DFT results

amorphous SiO2 with 4.1 OH per nm², reaction O-H* + Mo(NtBu)2(NMe2)2 → O-Mo(NtBu)2(NMe2)* + HNMe2 (Mo(NtBu)2(NMe2)2 = bis(tert-butylimido)bis(dimethylamido)molybdenum) at a full inhibitor layer of acetic acid (bound by AcOH + OH* → C2H3O2* + H2O; 3.4 per nm²), less one molecule per cell,, 1.45 nm² cell by HSE06-D3(BJ)//r2SCAN+rVV10 (remark: not checked against measurements; an unconfirmed saddle; one patch of a glass that a learned potential made; the slab has a lower form) → saddle-point energy relative to the isolated reactants -0.85 eV, activation barrier relative to the adsorbed state 0.17 eV
the aqueous cleavage of the Si-N bond of Si(NH2)3-NHSi(OH)3 (a cluster model of silicon nitride) by HF with H3O⁺, 3 further explicit waters, etchant at 1 mol/L, its parts already together, associative path by r2SCAN-D4/SMD//B3LYP-D4 (remark: this method missed its lab check) → G_rel of the 4th intermediate (adduct, 25 °C, separated reactants as reference) -157.3 kJ mol⁻¹, G(TS5) − G(separated reactants) at 25 °C for the step with 2 H transfers -95.5 kJ mol⁻¹, Gibbs free energy of the fifth intermediate (adduct) relative to the separated reactants at 25 °C -130.2 kJ mol⁻¹, Gibbs energy of the sixth transition state relative to the separated reactants (2 H transfers, 25 °C) -122.6 kJ/mol, INT6 adduct free energy at 25 °C referenced to infinitely separated reactants -153.5 kJ mol⁻¹, relative Gibbs energy of adduct IM7 at 25 °C (separated reactants = 0) -142.8 kJ mol⁻¹
Cu [Fm-3m], B–vacancy complex, exposed to B2H6 and H2 at 1 bar each, equilibrium vacancy population, compound formation suppressed by RPBE on rescaled r2SCAN geometries (remark: not checked against measurements; beyond the dilute limit, so only a formal value) → log₁₀ ceq (dissolved B atoms per host atom, T = 800 °C) -1.6
reaction Ni(acac)2* → Ni(CH3C(O)CHC(CH2)O)(acac)* + H* on Ni/Si-terminated NiSi(111) precovered with 2.6 Si per nm², 1.54 nm² cell, acac: acetylacetonate by RPBE//rev-vdW-DF2 (remark: the reactant is unbound in this method, so this means little) → intrinsic activation energy of the surface step, from the adsorbed reactant 1.38 eV
Ti(CH3)F3* → TiF3* + CH3* on the Al-terminated γ-TiAl (110) surface by harmonic transition-state theory on r2SCAN+rVV10//rev-vdW-DF2 (remark: the same calculation in rev-vdW-DF2 missed its lab check on barriers; the energy of spin polarization is rev-vdW-DF2's; the slab's lower magnetic state isn't used) → log10 of the reverse rate constant in s⁻¹ at 300 °C, per site at unit coverages 10.2
gaseous SiCl3(dmae)⁻, doublet, anion of: trichloro(2-dimethylaminoethoxy)silane by ωB97X-D3(BJ) → highest Cl Hirshfeld spin population 0.17, Hirshfeld spin population on the 2-dimethylaminoethoxo ligand 0.06
Ir(111)-(2×2)-O (θ = 1/4, fcc sites), Al atom (in C4H10AlO; bonded to O and C, and to O and Ir of the surface) of reacted AlMe2(OiPr) (split into C4H10AlO (on Ir and O) and CH3 (on O)), adsorbed at an areal density of 0.98/nm² by PBEsol ΔSCF on r2SCAN+rVV10 geometries (remark: its lab check passed, but had no case like this; its calibration, in a metal, may not carry over; other products may be lower) → Al 2p3/2 XPS peak position on a Fermi-referenced binding-energy scale calibrated with one measured line 72.45 eV
hydroxylated m-ZrO2(-111), bridging OH coverage 4.5 nm⁻², reaction [C4H11O3P]* + Ru(tmm)(CO)3 → [C4H11O3P]Ru(tmm)(CO)2* + CO (Ru(tmm)(CO)3 = tricarbonyl(trimethylenemethane)ruthenium) at a full inhibitor layer of butylphosphonic acid (bound by BuPO3H2 + OH* → PC4H10O3* + H2O; 4.5 per nm²), 1.33 nm² supercell, gas pressure 10 Pa by transition-state theory on ωB97M-V//r2SCAN+rVV10 (remark: not checked against measurements; an unconfirmed saddle; the reference layer relaxed to a lower form; with estimated vibrations) → Arrhenius Ea of the reaction from the adsorbed state at 250 °C 1.78 eV, log k (base 10, k in s⁻¹) for the surface reaction from the adsorbed state at 250 °C -3.9, log10 of the rate constant of the reverse reaction in s⁻¹ at 250 °C 9.3, log10 of the reaction probability per impingement at T = 250 °C -17.5
diamond cubic Si [Fd-3m], Ir on Si's site, neutral, 1 unpaired electron, 1e20 defects/cm³ by PBEsol (partly with r2SCAN force constants) + T-matrix and Boltzmann transport (remark: the same calculation in r2SCAN missed its lab check; leaves out scattering by the defect's spin or reorientation; rough, as its electronic state depends on the k-points) → relative decrease in lattice thermal conductivity κL at 300 K 69 %, defect-induced thermal resistivity at 300 K 17 m K/kW
amorphous oxide with a metal composition of In:Ga:Zn = 3:1:2, In atom (bonded to 4 O and 1 H; to 5 O without the defect; 2.02 Å from the defect) at an O vacancy holding two H (charge 0; as two H on metals; the missing O was bonded to 4 In; nearest metals In at 1.9 Å, In at 2.2 Å, In at 2.4 Å, In at 2.4 Å and Ga at 3.4 Å) by r2SCAN meta-GGA (remark: not checked against measurements; a learned potential made the glass; with the core hole its sign may differ) → initial-state In 1s binding energy relative to the average for indium in the defect-free film 0.70 eV, In 1s BE shift (initial state only, same atom, defective minus pristine) 0.29 eV
Si vacancy near the Si3N4/Si(001) interface, Si side of interface 2, depth 2.5 Å, site with 4 Si neighbors, EF = E_VBM of Si, Si reference by HISS (remark: one site in one model; includes a wider rearrangement of the stack; not checked against measurements) → defect formation energy E_f for q = 0 1.56 eV
gas-phase dissociative ionization e⁻ + SeCl(NEtMe) → SeCl + NEtMe⁺ (rearranged) + 2 e⁻ by r2SCAN-D4//ωB97X-D3(BJ) (remark: not checked against measurements) → 0 K thermochemical limit for the reaction 7.54 eV
aqueous-phase conversion of [VOF2(H2O)3]⁺ to [VOF2(OH)(H2O)2] with release of H⁺ by ωB97M-V/C-PCM//B3LYP-D4 with no outer waters and a literature proton hydration energy (remark: the same calculation in ωB97M-V/SMD missed its lab check) → pKa value at 25 °C -16.6
F interstitial defect in amorphous Ga2O3, site where it relaxes to a fluoride ion in charge state -1, F coordinated to two Ga atoms at 1.95 and 1.98 Å, EF at the CBM, relative to ½F2 by DD-PBE0 (remark: a learned potential made the glass; not checked against measurements; one site in one model) → E^f (q = -1) -4.45 eV
gas-phase dissociative ionization e⁻ + HfCpBr2 → HfBr2⁺ + Cp + 2 e⁻ by ωB97M-V//ωB97X-D3(BJ) (remark: not checked against measurements) → 0 K thermochemical limit for the reaction 12.17 eV
low-density non-crystalline InGaZnO4 (mass density 4.75 g/cm³), O atom (bonded to 1 In, 2 Ga and 1 Zn at 1.91 to 2.25 Å), quenched sample no. 7, free of defects by HSE06 on r2SCAN geometries (remark: such values missed their lab check; a learned potential made the glass) → nuclear quadrupole coupling constant C_Q of ¹⁷O -3.56 MHz